Formula; Case; Theory; Remark; ⁶⁷Zn quadrupolar coupling constant C_Q [MHz]
InGaZnO₄ (amorphous, quench rate = 270 K/ps); "Zn atom (bonded to 3 O and 1 H; to 4 O without the defect; 1.78 Å from the defect) at an O vacancy holding two H (charge 0; as two H on metals; the missing O was bonded to 1 In, 1 Ga and 2 Zn; nearest metals Ga at 1.8 Å, Zn at 2.0 Å, In at 2.2 Å, Zn at 2.3 Å and In at 3.6 Å)"; HSE06 on r2SCAN geometries; "such values missed their lab check; a learned potential made the glass"; 20.4